At the r2SCAN meta-GGA level, PtAl2 (platinum dialuminide) (space group Fm-3m) (CaF2-type, under pure shear stress on (001) along [100]) shows a ρv² of the slowest elastic wave under 7% shear strain of 11.7 GPa and a ρv² of the slowest elastic wave under 8.8% shear strain of 11.0 GPa.